At the r²SCAN level, a S$_\text{N}$ center (site 2 of 2) in In$_{2}$NP (Pmm2, No. 25) (1/6 substitution) shows a unit-cell parameter a of 3.930 Å, a length of lattice vector b of 11.78 Å, a cell length c of 5.477 Å, a ⟨d$_{NN}$⟩ (dopant site, 4-fold coordination) of 2.600 Å and a relative change in mean atomic volume of 5.258 %. According to r²SCAN+SOC, SnSbTe$_{3}$ (P2$_{1}$/m, No. 11) has an electronic DOS in a window of about ±0.2 eV centered on the Fermi energy of 0.456 states/eV per atom. At the LDA level, a neutral O$_\text{i}$ center in 2H-vanadium(IV) selenide (periodic cell with 24 atoms) (remark: doubtful: the moment doesn't fit the electron count, so bands are partly filled on this k-mesh) shows a total spin moment m$_{s}$ of the cell of 5.36 μ_B and a maximum local spin moment of 1.111 μ_B. According to MS1, PbThI$_{2}$Br$_{4}$ (Cc, No. 9) has a hole effective mass (harmonic mean over directions) of 0.739 m0. According to PBEsol, NiCo$_{3}$La$_{4}$O$_{10}$ (P$\bar{1}$, No. 2) has a ΔE$_{f}$ of -2.25 eV/atom. According to LDA, Al$_{8}$Pt$_{2}$Rh$_{3}$Ir$_{3}$ (Fmm2, No. 42) (remark: doubtful: it includes the strain energy of another functional's geometry) has an E$_{mix}$ (ref. Rh$_{3}$PtAl$_{4}$ and Ir$_{3}$PtAl$_{4}$, both Pmmm) of 1.610 meV/atom. At the HSEsol level, a (100)-oriented surface of Mo$_{2}$MgSi$_{2}$ (P4/mbm, No. 127) (9.9 Å thick film) (remark: doubtful: it includes the strain energy of another functional's geometry) shows a surface energy γ of 2.99 J/m2. According to PBEsol, an Al$_\text{Cd}$ center in CdNaSb (P4/nmm, No. 129) (1/8 substitution) has a theoretical E$_{gap}$ (HOMO-LUMO) of 0.000 eV. According to r²SCAN, the (110) surface of zinc-blende BePo (F-43m) (12.3 Å film) has a theoretical minimum direct energy gap of 2.244 eV. According to WC, the (001) surface of Hf4TaN4 (I4/m) (4.5 Å film) has an electronic DOS in a window of about ±0.2 eV centered on the Fermi energy of 0.511 states/eV per atom. According to r²SCAN, Na$_{2}$RbCsSe$_{2}$ (P4mm, No. 99) has a theoretical electronic band gap of 2.58 eV. According to HISS+SOC, Ga$_{2}$PtHf$_{2}$ (C2/m, No. 12) has an electronic DOS in a window of about ±0.2 eV centered on the Fermi energy of 0.525 states/eV per atom. According to LDA, a (001)-oriented surface of Al$_{6}$Ga$_{2}$Co (Immm, No. 71) (12.5 Å thick film) has an E$_{vac}$ − E$_{F}$ of 4.55 eV. At the WC level, a neutral Zn$_\text{Mo}$ center in ZnPd$_{6}$Mo (P4/mmm, No. 123) (periodic cell with 32 atoms) shows an electronic DOS in a window of about ±0.4 eV centered on the Fermi energy of 0.691 states/eV per atom. At the r²SCAN level, an Al$_\text{Ga}$ center in Ga$_{2}$Sc$_{6}$N (Fm$\bar{3}$m, No. 225) (1/8 substitution) shows an electronic DOS in a window of about ±0.4 eV centered on the Fermi energy of 0.859 states/eV per atom. According to HSE06, a (110)-oriented surface of AuSrAs (I4$_{1}$md, No. 109) (7.7 Å thick film) has an EA of 3.31 eV. According to r²SCAN+SOC, a neutral Ga$_\text{Ti}$ center (next to 2 Ga, 4 Ir and 8 Ti) in Ga$_{2}$IrTi$_{5}$ (I4/mmm, No. 139) (periodic cell with 32 atoms) has an electronic DOS in a window of about ±0.4 eV centered on the Fermi energy of 0.786 states/eV per atom. According to WC, ZnY$_{5}$ (P4/mmm, No. 123) has an electronic DOS in a window of about ±0.2 eV centered on the Fermi energy of 1.298 states/eV per atom. At the r²SCAN level, the (110) surface of MgC2 (P42/mnm) (5.5 Å film) shows an EA of 3.05 eV. According to PET-OMat-S (machine-learned potential), an Au$_\text{Ir}$ center in A15 IrV$_{3}$ (1/8 substitution) has a substitutional energy of 1.66 eV. According to MACE-MPA-0 (machine-learned potential), Ga$_{4}$InP$_{2}$Sb$_{3}$ (R3m, No. 160) (remark: without LO-TO splitting) has a maximum zone-center phonon frequency (no LO-TO splitting) of 336 cm⁻¹. According to PBEsol, a (110)-oriented surface of SnV$_{2}$ (I4/mmm, No. 139) (4.6 Å thick film) has a surface energy γ of 1.55 J/m2. According to r²SCAN, a Mn$_\text{Ir}$ center (next to 8 Ir and 4 Rh) in RhIr$_{6}$V (P4/mmm, No. 123) (1/24 substitution) has an electronic DOS in a window of about ±0.4 eV centered on the Fermi energy of 0.858 states/eV per atom, a spin polarization near the Fermi level of 1.64 %, a total spin moment m$_{s}$ of the cell of 3.931 μ_B and a maximum local spin moment of 3.717 μ_B. According to BEEF-vdW, a neutral Nb$_\text{Zr}$ center (site 4 of 4) in NbTiZr$_{4}$N$_{6}$ (P3m1, No. 156) (periodic cell with 48 atoms) (remark: doubtful: the cells may differ in a second way, such as a distortion that only some of them made, so their differences needn't come from the stated change) has an electronic DOS in a window of about ±0.4 eV centered on the Fermi energy of 0.374 states/eV per atom. At the PBEsol level, Pt substituting for Cu in PdCu4Sb (F-43m) (1 in 16) shows a substitutional energy of -0.13 eV. At the SCAN+rVV10 level, a neutral O vacancy (2-fold site) in NiC2O4 (P21/c) (28-atom cell) (remark: not the ground state) shows a total spin moment m$_{s}$ of the cell of 8 μ_B and a maximum local spin moment of 1.724 μ_B. According to r²SCAN+D3(BJ), a neutral H$_\text{i}$ center in HfI$_{4}$ (hafnium iodide) (P$\bar{1}$, No. 2) (periodic cell with 30 atoms) has a maximum host-atom displacement of 0.296 Å. According to r²SCAN, a Si$_\text{Ge}$ center in Zn$_{2}$Rh$_{4}$TiGe (P4/mmm, No. 123) (1/4 substitution) has an electronic DOS in a window of about ±0.4 eV centered on the Fermi energy of 0.312 states/eV per atom. At the PBEsol level, an As$_\text{Ge}$ center (4-fold site) in SnPd$_{4}$Ca$_{2}$Ge$_{3}$ (P$\bar{4}$m2, No. 115) (1/12 substitution) shows a substitutional energy of -0.02 eV. At the r²SCAN level, a (110)-oriented surface of lautite (CuAsS) (7.1 Å thick film) shows an electronic DOS in a window of about ±0.2 eV centered on the Fermi energy of 0.140 states/eV per atom. At the HSE06 level, CoBaGe (P4/nmm, No. 129) shows an electronic DOS in a window of about ±0.2 eV centered on the Fermi energy of 0.410 states/eV per atom, a spin polarization near the Fermi level of -42.36 % and a maximum local spin moment of 0.050 μ_B. At the vdW-DF-C09 level, a neutral As-on-In antisite (site 1 of 2) in In4Ga2P3As3 (P-4m2) (24-atom cell) shows a theoretical E$_{gap}$ (HOMO-LUMO) of 0.140 eV.